Compound & Space group & Case & Functional & Theoretical bandgap [eV] \\
\hline
orthorhombic Fe5Ga & Cmmm & (001) biaxial strain, ε_∥ = +1.6%, ε_⊥ = 0 & DFT-HSE06 & 0.00 \\
rhombohedral ordered PbS0.2Te0.8 & R-3m & - & DFT (LDA) & 0.57 \\
rhombohedral ordered In0.6Al0.4As0.2Sb0.8 & R3m & at 1 GPa & AM05 & 0.00 \\
monoclinic Ba3MoO6 & C2/m & (001) in-plane biaxial strain of +0.75% & DFT-HSE06 & 3.38 \\